Computed values

| Crystal | Case | Method | Remark | ΔE(reversed − initial), same dopant site occupancy [meV per formula unit] | Ferroelectric polarization P_s along c, half of the total reversal 2P_s [μC cm⁻²] |
|---|---|---|---|---|---|
| wurtzite ZnO with Na on 16.7% of the cation sites and B on 16.7% of the cation sites | stress-free, one quasi-random Zn32Na8B8O48 cell, uniform polarization reversal through the layered hexagonal structure | LDA | not checked against measurements | 9.5 | 91.3 |
| polar orthorhombic (Pca21) ZrO2 with Ba on 3.12% of the cation sites and Nb on 6.25% of the cation sites | stress-free, one quasi-random Zr29Nb2BaO64 cell, uniform polarization reversal through the tetragonal structure | LDA | not checked against measurements | -6.1 | 56.8 |